Computed values

Na3ZrSbO6 [No. 167]
functional: DFT-r2SCAN
net spin moment: 0.00 μB/atom

Nb5N7 [Immm]
functional: DFT-r2SCAN
net spin moment: 0.00 μB/atom

ScIrAs [No. 62]
functional: DFT-r2SCAN
net spin moment: 0.00 μB/atom

Ga2AsSeBr [No. 36]
functional: rev-vdW-DF2
net spin moment: 0.00 μB/atom

Li2In3 [No. 123]
functional: DFT-PBEsol
net spin moment: 0.00 μB/atom

BiI3 [R-3c]
functional: r2SCAN+rVV10
net spin moment: 0.00 μB/atom

NaHgAs [No. 194]
functional: r2SCAN+rVV10
net spin moment: 0.00 μB/atom

YRhSe3 [No. 63]
functional: DFT-r2SCAN
net spin moment: 0.00 μB/atom

CaMg5Pd2 [No. 38]
functional: DFT-r2SCAN
net spin moment: 0.00 μB/atom

Na2AlRhO4 [No. 12]
functional: r2SCAN+rVV10
net spin moment: 0.00 μB/atom

Hf3Ga [No. 194]
functional: DFT-r2SCAN
net spin moment: 0.00 μB/atom

Tl2Se3(PF6)2 [No. 1]
functional: r2SCAN+rVV10
net spin moment: 0.00 μB/atom

cesium strontium fluoride [No. 140]
functional: r2SCAN+rVV10
net spin moment: 0.00 μB/atom

Na2Ra [No. 194]
functional: DFT-r2SCAN
net spin moment: 0.00 μB/atom

MgH2 [I41/amd]
functional: DFT-r2SCAN
net spin moment: 0.00 μB/atom

Li4CdSb2 [Pmn21]
functional: r2SCAN+rVV10
net spin moment: 0.00 μB/atom

ordered InTeBr0.5Cl0.5 [No. 6]
functional: optB86b-vdW
net spin moment: 0.00 μB/atom

La2C2I [No. 2]
functional: DFT-r2SCAN
net spin moment: 0.00 μB/atom

HSQ [No. 43]
functional: DFT-r2SCAN
net spin moment: 0.00 μB/atom

ordered MnSe0.75S0.25 [No. 166]
functional: r2SCAN+rVV10
net spin moment: 0.00 μB/atom

Hg3O2(NO3)2 [No. 166]
functional: r2SCAN+rVV10
net spin moment: 0.00 μB/atom

Ti5B4N3 [P-3m1]
functional: DFT-PBE
net spin moment: 0.00 μB/atom

Ga2BAs2O8(AsO4) [No. 82]
functional: DFT-HSE06
net spin moment: 0.00 μB/atom

ordered Ba0.5Sr1.5NCl [No. 160]
functional: r2SCAN+rVV10
net spin moment: 0.00 μB/atom

KCrH3 [No. 221]
functional: DFT-r2SCAN
net spin moment: 0.80 μB/atom

Y5In2As [No. 63]
functional: DFT-r2SCAN
net spin moment: 0.00 μB/atom

Ca2AlSi3 [Fmmm]
functional: DFT-r2SCAN
net spin moment: 0.00 μB/atom

Cs2LiPS4 [No. 5]
functional: DFT-r2SCAN
net spin moment: 0.00 μB/atom

Ac4BiSb3O4 [No. 6]
functional: r2SCAN+rVV10
net spin moment: 0.00 μB/atom

K3AuPo2 [R-3c]
functional: r2SCAN+rVV10
net spin moment: 0.00 μB/atom

Li3Pd2Pt [No. 189]
functional: DFT-r2SCAN
net spin moment: 0.00 μB/atom

CsCu2S2 [No. 140]
functional: r2SCAN+rVV10
net spin moment: 0.03 μB/atom